Relaxed structures from a DFT study of Cr on Hf's site in HfZrO4 (P-1)

They can include metastable forms and reference structures, such as a clean host or a free molecule. Learned potentials proposed many of the starting structures, and made any amorphous part.

A periodic cell (CrHf11O48Zr12, charge +1, net moment 1 μB), relaxed in HSE06 with forces of up to 0.12 eV/Å left:
72
Lattice="-6.0065 5.1987 -5.2178 -6.0416 -5.2094 -5.2139 -3.3502 0.0228 10.493" pbc="T T T"
O -8.571 -0.874 -7.093
Zr -10.316 0.192 -6.638
Hf -7.371 -2.364 -6.31
Hf -7.347 2.821 -6.295
O -9.066 1.702 -6.043
O -10.941 -1.286 -5.29
O -6.236 1.274 -5.104
O -6.133 -3.789 -4.976
O -11.349 1.271 -4.998
O -8.133 -1.681 -4.47
O -8.096 3.499 -4.442
Hf -9.827 -2.823 -4.09
Hf -9.777 2.393 -4.105
Zr -6.902 -0.254 -3.705
Zr -12.056 -0.224 -3.639
O -8.6 0.881 -3.387
O -5.351 -1.62 -2.91
O -10.468 -1.35 -2.682
O -5.317 3.807 -2.701
O -5.792 1.269 -2.468
O -10.905 1.34 -2.424
O -5.955 -4.101 -2.248
O -2.543 -0.912 -1.85
O -12.786 -0.872 -1.758
O -7.601 -0.925 -1.829
O -7.708 4.229 -1.825
Zr -9.329 0.211 -1.496
Zr -4.196 0.235 -1.486
Zr -14.482 0.247 -1.424
Hf -6.47 -2.467 -1.08
Hf -6.468 2.796 -1.065
O -3.007 1.692 -0.767
O -8.209 -3.513 -0.729
O -8.161 1.687 -0.743
O -4.912 -1.279 -0.17
O -10.02 -1.263 -0.065
O -10.498 1.277 0.169
O -5.335 1.278 0.151
O -7.221 -1.727 0.808
O -12.394 -1.613 0.833
O -7.22 3.507 0.811
Hf -8.923 -2.828 1.141
Hf -8.926 2.404 1.13
Zr -6.036 -0.231 1.515
Zr -11.094 -0.227 1.553
Zr -0.864 -0.184 1.578
O -12.983 1.137 1.844
O -7.739 -4.293 1.901
O -7.731 0.908 1.851
O -2.582 0.914 1.852
O -9.592 -1.334 2.527
O -4.464 -1.338 2.486
O -9.569 3.872 2.546
O -10.073 -3.867 2.834
O -10.061 1.354 2.768
O -4.909 1.353 2.771
O -6.761 -0.876 3.417
Zr -3.349 0.216 3.725
Zr -8.435 0.268 3.732
Hf -5.573 -2.383 4.143
Hf -5.547 2.836 4.176
O -7.301 -3.428 4.5
O -7.265 1.752 4.481
O -9.081 -1.248 5.125
O -4.067 -1.268 5.151
O -9.139 4.008 5.175
O -4.481 1.293 5.408
O -6.441 -1.694 6.021
Cr -8.04 -2.576 6.13
Hf -8.031 2.404 6.367
Zr -5.139 -0.2 6.797
O -6.834 0.92 7.095
